With r²SCAN, we obtain for Zr<sub>2</sub>HfO<sub>6</sub> (#8) (remark: without LO-TO splitting) a highest zone-center phonon frequency of 773 cm⁻¹.
Calculations on HgMgS<sub>2</sub> (#122) with GGA-PBEsol yield a hole mass (harmonic mean over directions) of 0.457 m_e, a shear modulus (Hill average) of 16.71 GPa, a Young's modulus (Hill average) of 45.78 GPa, an elastic constant C11 of 69.52 GPa, an elastic constant C12 of 51.76 GPa and an elastic constant C13 of 52.76 GPa.
Calculations on ZnHgCd<sub>2</sub>Se<sub>3</sub>S (#25) with HSE yield a lattice constant a of 4.193 Å, a lattice constant b of 8.483 Å, a lattice constant c of 5.977 Å, a density of 5.933 g/cm³, a mean distance to the nearest neighbour of 2.529 Å and a mean distance from Se to its 4 nearest neighbours of 2.621 Å.
With GGA-PBEsol, we obtain for TaK<sub>3</sub>S<sub>4</sub> (#215) (remark: without LO-TO splitting) a highest zone-center phonon frequency of 427 cm⁻¹.
With PBEsol+D3, we obtain for NaO<sub>2</sub>Cl (#15) a volume of 14.0 Å³ per atom.
With GGA-PBEsol, we obtain for SnHf<sub>2</sub> (#139) a bulk modulus of 121 GPa.
Calculations on VZrHf<sub>2</sub>N<sub>4</sub> (#25) with HSE yield a density of states within about 0.2 eV of the Fermi level of 0.364 states/eV per atom.
With SCAN, we obtain for Rh<sub>3</sub>Pt (#65) a calculated band gap of 0.00 eV.
Calculations on Pt<sub>5</sub>IrNb<sub>2</sub> (#139) (uniaxial strain ε = -1% along [100]) with optB88-vdW yield a density of states within about 0.2 eV of the Fermi level of 0.968 states/eV per atom.
With r2SCAN+D3(BJ), we obtain for CdI2-type calcium diiodide (#164) a highest zone-centre vibration of the computed cell of 207.6 cm⁻¹.
Calculations on Al<sub>2</sub>SrS<sub>2</sub>Se<sub>2</sub> (#66) with rev-vdW-DF2 yield a calculated band gap of 3.19 eV.
Calculations on lead metastannate (#63) with HSE yield a lowest optical phonon at the zone centre (negative if imaginary) of 51.29 cm⁻¹.